Calculated properties

- low-density amorphous structure of InGaZnO4 at 5.24 grams per cubic centimetre, Zn atom (bonded to 4 O; 2.59 Å from the defect) at interstitial H (charge +1; as a hydroxyl; nearest metals In at 2.6 Å, Zn at 2.6 Å, Ga at 2.7 Å, In at 2.8 Å and Zn at 2.8 Å): r2SCAN meta-GGA (remark: not checked against measurements; a learned potential made the glass; without the cell's charged background, about 0.2 eV higher per unit of positive charge; with the core hole its sign may differ) initial-state Zn 1s binding-energy shift (relative to its element's mean in the defect-free film) -0.04 eV, initial-state Zn 1s binding-energy shift (relative to the same atom without the defect) -0.13 eV
- amorphous In-Ga-Zn oxide (In:Ga:Zn = 1:1:2), Zn atom (bonded to 4 O; 3.90 Å from the defect) at an O vacancy holding one H (charge +1; as H on metal; the missing O was bonded to 2 In and 2 Zn; nearest metals Zn at 1.9 Å, In at 2.1 Å, In at 2.5 Å, Zn at 3.0 Å and Ga at 3.4 Å): r2SCAN meta-GGA (remark: not checked against measurements; a learned potential made the glass; without the cell's charged background, about 0.2 eV higher per unit of positive charge; with the core hole its sign may differ) initial-state Zn 1s binding-energy shift (relative to its element's mean in the defect-free film) 0.40 eV, initial-state Zn 1s binding-energy shift (relative to the same atom without the defect) 0.04 eV
- amorphous mixed oxide of indium, gallium and zinc in the atomic proportions 1:1:4, Zn atom (neighbours O at 1.95, 1.96 and 2.03 Å; H at 1.70 Å; nearest metal Zn at 2.68 Å; 1.7 Å from the defect) at interstitial H (charge -1; as H on metal; nearest metals Zn at 1.7 Å, In at 1.9 Å, Zn at 2.5 Å, In at 2.9 Å and Zn at 3.2 Å): r2SCAN meta-GGA (remark: not checked against measurements; a learned potential made the glass; usually not the lowest form at this charge; without the cell's charged background, about 0.2 eV higher per unit of positive charge; with the core hole its sign may differ) initial-state Zn 1s binding-energy shift (relative to its element's mean in the defect-free film) 0.81 eV, initial-state Zn 1s binding-energy shift (relative to the same atom without the defect) 0.45 eV
- amorphous mixed oxide of indium, gallium and zinc in the atomic proportions 2:1:1, Zn atom (bonded to 4 O; 3.91 Å from the defect) at an O vacancy (charge +2; the missing O was bonded to 3 In and 1 Zn; nearest metals In at 2.2 Å, In at 2.6 Å, Zn at 2.7 Å, In at 2.7 Å and In at 3.3 Å): r2SCAN meta-GGA (remark: not checked against measurements; a learned potential made the glass; includes a lasting rearrangement of the glass; without the cell's charged background, about 0.2 eV higher per unit of positive charge; with the core hole its sign may differ) initial-state Zn 1s binding-energy shift (relative to its element's mean in the defect-free film) -0.43 eV, initial-state Zn 1s binding-energy shift (relative to the same atom without the defect) -0.01 eV
- amorphous In-Zn mixed oxide with a molar In-to-Zn ratio of 1:5, Zn atom (bonded to 5 O; 2.89 Å from the defect) at interstitial H (charge -1; as a hydroxyl; nearest metals Zn at 2.3 Å, Zn at 2.3 Å, Zn at 2.6 Å, Zn at 2.7 Å and Zn at 2.9 Å): r2SCAN meta-GGA (remark: not checked against measurements; a learned potential made the glass; it may ionize in a larger cell; metals trap two of the electrons, and in HSE06 such forms are almost never as stable as charge +1; without the cell's charged background, about 0.2 eV higher per unit of positive charge; with the core hole its sign may differ) initial-state Zn 1s binding-energy shift (relative to its element's mean in the defect-free film) -0.23 eV, initial-state Zn 1s binding-energy shift (relative to the same atom without the defect) 0.12 eV
- amorphous Ga-Zn mixed oxide with a molar Ga-to-Zn ratio of 1:1, Zn atom (bonded to 3 O and 1 H; to 4 O without the defect; 1.70 Å from the defect) at an O vacancy holding one H (charge -1; as H on metal; the missing O was bonded to 2 Ga and 2 Zn; nearest metals Zn at 1.9 Å, Ga at 2.1 Å, Ga at 2.1 Å, Zn at 2.2 Å and Zn at 3.2 Å): r2SCAN meta-GGA (remark: not checked against measurements; a learned potential made the glass; metals trap two of the electrons, and in HSE06 such forms are almost never as stable as charge +1; without the cell's charged background, about 0.2 eV higher per unit of positive charge; with the core hole its sign may differ) initial-state Zn 1s binding-energy shift (relative to its element's mean in the defect-free film) 0.61 eV, initial-state Zn 1s binding-energy shift (relative to the same atom without the defect) 0.31 eV
- amorphous In-Ga-Zn oxide (In:Ga:Zn = 5:1:6), Zn atom (bonded to 4 O; 2.20 Å from the defect) at an O vacancy holding one H (charge +1; as H on metal; the missing O was bonded to 2 In and 2 Zn; nearest metals Zn at 2.0 Å, In at 2.2 Å, Zn at 2.2 Å, In at 2.3 Å and Ga at 3.7 Å): r2SCAN meta-GGA (remark: not checked against measurements; a learned potential made the glass; without the cell's charged background, about 0.2 eV higher per unit of positive charge; with the core hole its sign may differ) initial-state Zn 1s binding-energy shift (relative to its element's mean in the defect-free film) 0.26 eV, initial-state Zn 1s binding-energy shift (relative to the same atom without the defect) 0.02 eV
- amorphous mixed oxide of indium, gallium and zinc in the atomic proportions 1:3:6, Zn atom (bonded to 5 O; 3.36 Å from the defect) at an O vacancy holding one H (charge +1; as H on metal; the missing O was bonded to 1 In, 2 Ga and 1 Zn; nearest metals Ga at 1.8 Å, Zn at 1.9 Å, In at 2.6 Å, Ga at 2.9 Å and Ga at 3.3 Å): r2SCAN meta-GGA (remark: not checked against measurements; a learned potential made the glass; includes a lasting rearrangement of the glass; without the cell's charged background, about 0.2 eV higher per unit of positive charge; with the core hole its sign may differ) initial-state Zn 1s binding-energy shift (relative to its element's mean in the defect-free film) -0.29 eV, initial-state Zn 1s binding-energy shift (relative to the same atom without the defect) 0.13 eV